First-principles data

cubic AlCa3O (Pm-3m) was studied in GGA-PBEsol, where its formation energy equals -1.32 eV per atom.
orthorhombic Rh5Ta3 (Cmmm) was studied in WC (remark: doubtful: it includes the strain energy of another functional's geometry), where its formation energy equals -0.52 eV per atom.
Within r²SCAN, hexagonal VHfN2 (P-6) is found to have a formation energy of -1.30 eV per atom.
spinel Hf3N4 was studied in PBEsol+SOC (remark: doubtful: it includes the strain energy of another functional's geometry), where its formation energy equals -1.77 eV per atom.